Simulation summary

With phonons alone in r2SCAN, at 300 K, we obtain for WAs2 [C2/m] a r2SCAN electron mean free path at 300 K of 3.8 nm.

With r2SCAN+rVV10 with independent particles and r2SCAN+rVV10's gap, where absorption reaches 1 per μm, we obtain for ordered ZrSe₁.₅S₁.₅ [Pm, no. 6] (gap: own, wavelength: 589, thickness: 500) (remark: by direct transitions alone, 0.51 eV above the indirect gap) a photon energy at which the absorption coefficient reaches 1 μm⁻¹ of 1.38 eV.

Calculations on Pd₇Au [Fm3̄m, no. 225] with r2SCAN yield a shear modulus of 54 GPa and a tensile modulus of 146 GPa.

Calculations on ThRe₂Al₁₀ [Cmcm, no. 63] with r2SCAN yield a second-highest principal plasma energy divided by the highest of 0.85, a fraction of incident solar radiation absorbed by a flat surface of 44 %, a T_vis (daylight, 10 nm thick film) of 13 %, a −ε′/ε″ (532 nm) of 0.00, a 532 nm reflectivity of 59 % and a reflectance contrast between polarisations at 532 nm of 9 points.

Calculations on Zn2SnGeN4 [Pc] with HSE06 yield a theoretical minimum vertical gap between the valence and conduction bands of 2.23 eV, a crystallographic density D_x of 6.34 g/cm^3 and a formation energy with respect to competing phases of 17 meV atom⁻¹.

Calculations on Rb₂CuBr₅ [P4/mmm, no. 123] with r2SCAN+rVV10 yield a shear modulus of 7 GPa and a tensile modulus of 19 GPa.

Calculations on MgZnS2 [Pna21] (temperature: 300) with Boltzmann equation in r2SCAN yield a mean κ_lat at T = 300 K obtained by solving the phonon Boltzmann equation with r2SCAN force constants of 12.74 W/mK, a lowest principal lattice thermal conductivity at 300 K from the phonon Boltzmann equation with r2SCAN force constants of 12.15 W/mK, a κ_L,max/κ_L,min at 300 K (r2SCAN, BTE) of 1.11, an average phonon linewidth-to-frequency ratio at 300 K from the Boltzmann transport equation with r2SCAN of 1.06 % and a relative coherence contribution to the lattice thermal conductivity at 300 K (BTE, r2SCAN) of 1.38 %.

Calculations on Cu₂MgSiS₄ [I4̄2m, no. 121] with HSE06+D3 yield a magnetic moment of 0.00 Bohr magnetons per atom.